DFT results

According to HSE, a sulfur-on-cadmium antisite (S_Cd) in cadmium zinc sulfide (CdZnS2) [Pna2_1, #33] has a (1−/2−) level relative to the valence band maximum of 1.87 eV and a (1−/2−) level's depth below the conduction band minimum of 0.82 eV.

At the PBE0 level, the beryllium-beryllium pair (Be_B–Be_B) in c-BN (remark: a level of Be_B–Be_B(0) may be missing) shows an acceptor ionization energy (0/1−) of 0.54 eV.

At the HSE level, the boron-fluorine pair (B_Si–F_i) in zinc-blende SiGe [F-43m, #216] (an ordered alloy) (remark: B_Si–F_i(0) can rearrange into a lower defect; B_Si–F_i can rearrange into a lower defect; B_Si(-1) can rearrange into a lower defect; F_i can rearrange into a lower defect) shows a complex binding energy (isolated defects minus complex) for EF at midgap of 0.16 eV and a complex binding energy (isolated defects minus complex) for neutral pair from neutral constituents of 1.26 eV.

At the r²SCAN level, a single ruthenium impurity atom in eta2-CuAl (remark: it replaces Cu) shows an enthalpy of solution at saturation of 0.54 eV and a ΔV of 3.4 Å³ per solute atom.

At the r2SCAN+rVV10 with HSE06 band edges level, hafnium at the arsenic position (Hf_As) in α-As2Te3 (site 4i at 0.29 0 0.86, in the growth that favours it most) shows a formation energy (charge +1, Fermi level at VBM) of 0.14 eV, a formation energy (charge 0, Fermi level at VBM) of 0.90 eV and a formation energy (charge -1, Fermi level at VBM) of 1.76 eV.

At the r²SCAN level, a (1 1 0) slab of cesium platinum hydride (Cs2PtH6) [Fm-3m, #225] (outermost layer 2 H, subsurface Cs2PtH2) shows an outward shift δz of outer H atoms with respect to mid-slab of -0.12 Å.

At the r2SCAN with HSE06 band edges level, fluorine at the selenium position (F_Se) in Mg5Se4S [Immm, #71] (site 4j at 0.5 0 0.3, in the growth that favours it most) shows an energy of defect formation with the Fermi level at the gap centre of 0.33 eV.

According to r2SCAN+rVV10, the (001) surface of β-GeS2 [P21/c] (ending in 3 S over 2 S) has an E_cleav of 12.1 meV/Å² and an azimuthally averaged tensile surface stress of 0.0 N/m.